Li4Zn4AsP3 (P-43m), Ag substituting for Zn, 1 in 8 | BLYP+D3(BJ) (remark: doubtful: it includes the strain energy of another functional's geometry) | substitutional energy 1.06 eV
trigonal In4S2SeTe (P3m1), As substituting for Se, under -1.5% of biaxial strain in the (0001) plane (on the ordered crystal's own axes), 1 in 4 | r2SCAN (remark: doubtful: the moment doesn't fit the electron count, so bands are partly filled on this k-mesh) | total spin magnetic moment of the cell 0.625 μB | largest local spin magnetic moment μ_spin 0.070 μB
cubic CoF6K3 (Fm-3m) | MS2 | largest local spin magnetic moment μ_spin 0.000 μB
CoFe, (11-20) film, about 9 Å thick | r2SCAN+rVV10 (remark: doubtful: a missing or small moment may come from starting with too little spin, or none) | average DOS within approximately ±0.2 eV of the Fermi level 2.265 states/eV per atom
monoclinic GeN2OSi (Cm), P substituting for O (next to 2 Si), 1 in 6 | HSE06@PBE | calculated E_gap (HOMO-LUMO) 2.150 eV | total spin magnetic moment of the cell 1 μB | largest local spin magnetic moment μ_spin 0.286 μB
InGaNAs (R3m) | PET-OMat-S (machine-learned potential) (remark: without LO-TO splitting) | ω_max(Γ) 487 cm⁻¹
tetragonal O3Pb2Zn (P4mm), Al substituting for Zn (site 1 of 2), 1 in 4 | optB88-vdW (remark: doubtful: the moment doesn't fit the electron count, so bands are partly filled on this k-mesh) | total spin magnetic moment of the cell 0.750 μB | largest local spin magnetic moment μ_spin 0.132 μB
(11-20) rhombohedral ordered CdS0.5Se0.5 surface (R-3m), 5.9 Å film | r2SCAN (remark: doubtful) | average DOS within approximately ±0.2 eV of the Fermi level 0.281 states/eV per atom
tetragonal B2ReTi2 (P4/mbm), F substituting for B, 12.5% F | PBEsol | average DOS within approximately ±0.4 eV of the Fermi level 0.374 states/eV per atom
monoclinic Al2Ga2InP5 (Cm) | PBE | mean atomic volume 21.8 Å³/atom
W3Ge2Si4 (C2/m), (100) surface, 16.0 Å film | PET-OMat-S (machine-learned potential) | surface energy σ 1.82 J m-2
rhombohedral AgSe2Sn (R-3m), neutral missing Sn atom, 28-atom cell, from the pure elements | PBE | defect formation enthalpy ΔHf 1.48 eV
(100) tetragonal AsGe surface, 9.3 Å film | AM05 | work function 4.75 eV
(100) orthorhombic AlAs3Ga2 surface (Imm2), 6.0 Å film | HSE06@PBE | electron affinity (EA) 4.61 eV
Al3Ru2, (001) film, about 7 Å thick, with Ge for the outermost Al | r2SCAN | work function 4.57 eV
CdZn4Se3Te2 (R3m) | PBEsol | calculated band gap 0.00 eV
orthorhombic ITl (Cmcm) | PBE | calculated minimum direct band gap 2.043 eV; vs expt.: band gap = 2.8 eV
wurtzite ZnS (P63mc), (10-10) surface, 6.6 Å film | PET-MAD-S 1.6 (machine-learned potential) | surface energy σ 0.49 J m-2
(110) rocksalt HLi surface, 5.6 Å film | PBEsol (remark: doubtful) | shortest interatomic distance d_min 1.884 Å
CuAl2-type Ta2Ni (I4/mcm), (101) surface, 5.8 Å film | PBE | surface energy σ 2.74 J m-2
monoclinic Ca2Mn3O8 (C2/m) | revPBE (remark: doubtful: it includes the strain energy of another functional's geometry) | ΔHf -2.09 eV atom⁻¹
Re3MoO12 (P4/mmm), neutral O vacancy (site 1 of 4), 32-atom cell | r2SCAN+rVV10 | average DOS within approximately ±0.4 eV of the Fermi level 0.275 states/eV per atom
In2Si2O7 (C2/m), (110) surface, 10.5 Å film | HSE06@PBE | electron affinity (EA) 4.80 eV
(101) tetragonal Co2Ge2Sr surface (I4/mmm), 3.7 Å film | PBE | work function 4.59 eV